r²SCAN+rVV10 run on Ba2Ni2Rh in R-3m, (0001) surface, ending in Ba over Ni finished: cleavage energy Ecl = 42.6 meV Å⁻², mean in-plane tensile surface stress = -0.3 N/m
r²SCAN with HSE06 band edges run on Ba2LaTaO6 in P21/c, O vacancy, site 4e at 0.2 0.0 0.27 (remark: further charges may be stable) finished: full width at half maximum of the emission band at 300 K for hole capture at charge +1 = 0.59 eV
r2SCAN run on La3AuSiS7 in P63, (11-20) surface, ending in half a plane of Au2Si2S2 over S, from the bulk band edges finished: ionization potential (IP) = 5.87 eV
r²SCAN+rVV10 run on RbGdSe2 in R-3m, (10-11) surface, ending in half a plane of Rb over Se, from the bulk band edges finished: electron affinity (EA) = 2.17 eV
r²SCAN with HSE06 band edges run on antiferroelectric PbZrO3, substitutional Bi impurity at the Pb site, Wyckoff site 4h, x = 0.19, y = 0.12, z = 0.5 finished: number of unpaired electrons (q = +1) = 0.00, number of unpaired electrons (q = 0) = 1, number of unpaired electrons (q = -1) = 0.00, number of unpaired electrons (q = -3) = 0.00
r2SCAN run on rhombohedral La4Ti3O12 (01-12) in R-3, O termination above Ti, from the bulk band edges finished: electron affinity (EA) = 2.85 eV
r2SCAN run on orthorhombic YbCoC2 (0 1 1) in Amm2, half a plane of Yb termination above C and, on the other side, half a plane of Yb termination above Co finished: surface energy averaged over both terminations = 2.40 J m⁻², mean surface stress (fxx + fyy)/2 (tension positive) = -1.0 N/m
r2SCAN run on A15 Nb3Al (1 0 0) in Pm-3n, Nb termination above Nb2Al and, on the other side, Nb2Al termination above Nb finished: surface energy averaged over both terminations = 2.24 J m⁻², mean surface stress (fxx + fyy)/2 (tension positive) = 2.2 N/m
r2SCAN run on 2H-AlN, substitutional S impurity at the N site next to a substitutional Zr impurity at the Al site finished: minimum energy found with respect to the nearest pair for charge +2 and defect–defect distance 3.08 Å = -0.53 eV, minimum energy found with respect to the nearest pair for charge +2 and defect–defect distance 3.64 Å = -0.42 eV, minimum energy found with respect to the nearest pair for charge +2 and defect–defect distance 4.37 Å = -0.27 eV
HSE06 run on kesterite Cu2ZnSnSe4 in I-4, Li on Zn's site finished: charge-state transition level (0/1-) referenced to the VBM = 0.03 eV, charge-state transition level (0/1-) under the CBM = 0.96 eV
r²SCAN+rVV10 with HSE06 band edges run on tetragonal ZnSnSb2 in I-42d, substitutional Al impurity at the Zn site finished: charge-state transition level (1+/0) referenced to the VBM = 0.57 eV, charge-state transition level (1+/0) under the CBM = 0.00 eV
DD-RSH-CAM run on monoclinic SrGa2O4 in P21/c, substitutional Li impurity at the Sr site, Wyckoff position 4e at (0.46, 0.74, 0.15) finished: charge-state transition level (0/1-) referenced to the VBM = 2.59 eV, charge-state transition level (0/1-) under the CBM = 4.35 eV
HSE06 run on orthorhombic Sr3In2P4 in Pnnm, substitutional Li impurity at the Sr site, on the 4g position, fractional coordinates 0.29, 0.2, 0 finished: charge-state transition level (0/1-) referenced to the VBM = 0.02 eV, charge-state transition level (0/1-) under the CBM = 1.31 eV
r²SCAN+rVV10 run on HgMgTe (74.3% Hg) in F-43m, random substitutional alloy finished: avg. NN spacing (Hg–Te) = 2.83 Å, avg. NN spacing (Mg–Te) = 2.79 Å
r2SCAN run on Fe0.5Ti0.5Pt3 in Pm-3m, random substitutional alloy finished: avg. NN spacing (Fe–Pt) = 2.76 Å, avg. NN spacing (Ti–Pt) = 2.76 Å
r2SCAN run on α-quartz SiO2 in P3221, substitutional Al impurity at the Si site next to an interstitial F atom (remark: Al_Si–F_i can rearrange into a lower defect; F_i can rearrange into a lower defect) finished: binding energy of the complex for Al_Si′ + F_i× ⇌ (Al_Si–F_i)′ (energy cost of separating the pair) = 0.43 eV, binding energy of the complex for Al_Si′ + F_i′ ⇌ (Al_Si–F_i)′′ (energy cost of separating the pair) = -1.03 eV